Crystal; Space group; System; Method; Remark; Result
AtO2Sb; #63; under biaxial strain of +1% in the (001) plane; optB86b-vdW; doubtful; near-Fermi-level density of states (DOS, window half-width ≈ 0.2 eV) 0.398 states/eV per atom
La3In2; Immm; -3.6% biaxial strain in the (010) plane; PBEsol; -; "near-Fermi-level density of states (DOS, window half-width ≈ 0.2 eV) 0.866 states/eV per atom; ΔE vs. the undeformed cell 17.66 meV/atom; ⟨σ∥⟩ (tension positive) -2.683 GPa"
MoS4Te; #10; biaxially strained by +3% in the (100) plane, cell otherwise fixed; LDA; -; "near-Fermi-level density of states (DOS, window half-width ≈ 0.2 eV) 0.661 states/eV per atom; spin polarization ratio near the Fermi energy 4.47 %; largest atomic spin magnetic moment 1.212 Bohr magnetons"
Sn2Te3; #166; -; LDA; -; near-Fermi-level density of states (DOS, window half-width ≈ 0.2 eV) 0.538 states/eV per atom
TaNbWCu; P4mm; -; r2SCAN; -; "near-Fermi-level density of states (DOS, window half-width ≈ 0.2 eV) 0.870 states/eV per atom; average vF 3.180 10⁵ m/s; ħω_p (directional average) 4.932 eV; basal-plane Drude plasma energy ħω_p 4.775 eV; Drude plasma frequency for light polarized along c 5.233 eV; ρ0λ averaged over transport directions 8.944 10⁻¹⁶ Ω m²"
AlCu; #191; +2.4% strain along [1-100], no Poisson relaxation; WC; -; near-Fermi-level density of states (DOS, window half-width ≈ 0.2 eV) 0.312 states/eV per atom
Mo6SiZn; #200; -; HSE06; -; near-Fermi-level density of states (DOS, window half-width ≈ 0.2 eV) 0.347 states/eV per atom
Hg3CdSSe3; R3m; -; HSE06; -; near-Fermi-level density of states (DOS, window half-width ≈ 0.2 eV) 0.344 states/eV per atom
PtSe3TaTe; #8; -; HSE06+D3(BJ); -; near-Fermi-level density of states (DOS, window half-width ≈ 0.2 eV) 0.394 states/eV per atom
CdLa3O; Pm-3m; +2% uniaxial strain along [110]; optB88-vdW; doubtful; near-Fermi-level density of states (DOS, window half-width ≈ 0.2 eV) 0.693 states/eV per atom
AuNPtSr2; #123; -; r²SCAN+SOC; -; near-Fermi-level density of states (DOS, window half-width ≈ 0.2 eV) 0.365 states/eV per atom
IrRu2; Immm; -; r²SCAN-L; -; "near-Fermi-level density of states (DOS, window half-width ≈ 0.2 eV) 1.001 states/eV per atom; average vF 5.530 10⁵ m/s"